Calculated properties

With PBEsol on HSE06 geometries, we obtain for a Pt(Mg) center in periclase (MgO) (charge -1, spin 1/2, about D4h symmetry, nucleus: Mg with 6 O at 1.99 to 2.12 Å, 4.23 Å from the atom with the most spin, mean of 4 alike) a quadrupole coupling eQVzz/h of ²⁵Mg of -4.14 MHz and a net spin on the atom (in its Voronoi cell) of 0.008 electrons.